{"formula": "LiTl2GaF6", "sg": "P-3m1", "case": "neutral Tl vacancy, 30-atom cell", "xc": "AM05", "net spin moment of the cell [μB]": 1, "largest spin moment on one atom [μB]": 0.472}
{"formula": "Zr-Ti-Zn compound Zr2TiZn3", "sg": "P4/mmm", "case": "(101) facet, t_film = 12.2 Å", "xc": "r2SCAN+SOC", "density of states within about 0.2 eV of the Fermi level [states/eV per atom]": 0.873}
{"formula": "magnesium copper phosphide MgCuP", "sg": "P63mc", "case": "(11-20) facet, t_film = 9.9 Å", "xc": "hybrid DFT (HSE06)", "remark": "doubtful: the cells may differ in a second way, such as a distortion that only some of them made, so their differences needn't come from the stated change", "calculated smallest direct gap [eV]": 1.306}
{"formula": "Ti-Pd-In compound Ti2Pd2In", "sg": "P4/mbm", "case": "(100) facet, t_film = 3.7 Å", "xc": "r2SCAN+SOC", "calculated band gap [eV]": 0.00}
{"formula": "A15 niobium-germanium", "case": "substitutional tin on the niobium site, site fraction 1/24", "xc": "hybrid DFT (HSE06)", "remark": "doubtful: it includes the strain energy of another functional's geometry", "substitution energy [eV]": 0.06}
{"formula": "trirutile-type MgBi2O6", "case": "substitutional tungsten on the bismuth site, site fraction 1/8", "xc": "hybrid DFT (HSE06)", "substitution energy [eV]": -5.42}
{"formula": "Mg-Zn-Ga compound Mg3Zn3Ga2", "sg": "Cmcm", "case": "(010) facet, t_film = 10.2 Å", "xc": "DFT (r2SCAN)", "work function [eV]": 3.74}
{"formula": "nickel chloride", "sg": "P63mc", "xc": "DFT (LDA)", "mean electron mass [m_e]": 0.97}
{"formula": "Zr-Ru-Al compound ZrRuAl", "sg": "Cmcm", "xc": "optB88-vdW", "density of states within about 0.2 eV of the Fermi level [states/eV per atom]": 0.580}
{"formula": "niobium selenide NbSe5", "sg": "Cmcm", "xc": "DFT (LDA)", "remark": "doubtful", "density of states within about 0.4 eV of the Fermi level [states/eV per atom]": 0.401}
{"formula": "Pd-Au-Zn compound Pd5Au2Zn2", "sg": "C2/m", "case": "(010) facet, t_film = 4.0 Å", "xc": "HISS", "remark": "doubtful: it includes the strain energy of another functional's geometry", "surface energy [J/m2]": 1.35}
{"formula": "HfSnS2Te2", "sg": "Cm", "case": "substitutional antimony on the tellurium site (site 3 of 3), site fraction 1/12", "xc": "DFT (PBEsol)", "substitution energy [eV]": 0.97}
{"formula": "Mn2ZnC", "sg": "P63/mmc", "xc": "PET-OMat-S (machine-learned potential)", "energy of formation [eV/atom]": -0.11}
{"formula": "Cs2HgClBr3", "sg": "Immm", "case": "(100) facet, t_film = 5.4 Å", "xc": "DFT (r2SCAN)", "surface energy [J/m2]": 0.13}
{"formula": "La2Mn2CGe2", "sg": "C2/m", "case": "(010) facet, t_film = 8.2 Å", "xc": "hybrid DFT (HSE06)", "net moment [μB/atom]": 1.05}
{"formula": "Al2GaP2As", "sg": "Imm2", "case": "(010) facet, t_film = 5.9 Å", "xc": "DFT (PBEsol)", "electron affinity [eV]": 5.18}
{"formula": "T′-lanthanum cuprate", "sg": "I4/mmm", "case": "substitutional yttrium on the lanthanum site, site fraction 1/10", "xc": "DFT (PBEsol)", "density of states within about 0.4 eV of the Fermi level [states/eV per atom]": 0.240}
{"formula": "B3 beryllium sulfide", "case": "substitutional rhodium on the beryllium site, site fraction 1/27", "xc": "r2SCAN+D3(BJ)-ATM", "net spin moment of the cell [μB]": 3, "largest spin moment on one atom [μB]": 1.560}
{"formula": "In4PAs2Sb", "sg": "I-4", "case": "Si substituting for As (site 2 of 2), 1 in 8", "xc": "r2SCAN+SOC", "remark": "doubtful: it includes the strain energy of another functional's geometry", "substitution energy [eV]": 1.65}
{"formula": "Hg2Zn8S2Te3Se5", "sg": "C2", "xc": "DFT (r2SCAN)", "mean electron mass [m_e]": 0.10}
{"formula": "GaAl3BAs5", "sg": "Imm2", "case": "(100) facet, t_film = 7.7 Å", "xc": "rMS-RPBEl", "calculated smallest direct gap [eV]": 1.028}
{"formula": "LiCd3Ti4Al4Ga4", "sg": "Fmm2", "xc": "DFT (r2SCAN)", "density of states within about 0.4 eV of the Fermi level [states/eV per atom]": 0.346, "energy of mixing from CdTiAlGa and LiTiAlGa in the Pmm2 structure [meV/atom]": 2.868}
{"formula": "Ce-Ni-Sn compound Ce2Ni2Sn", "sg": "Immm", "case": "(010) facet, t_film = 8.6 Å", "xc": "DFT (r2SCAN)", "remark": "doubtful", "work function [eV]": 3.89}
{"formula": "Co-Ni-Ir-Al compound Co2NiIr2Al5", "sg": "Cm", "xc": "MACE-MPA-0 (machine-learned potential)", "transverse speed of sound in a polycrystal [km/s]": 3.168, "elastic Debye temperature [K]": 452.0}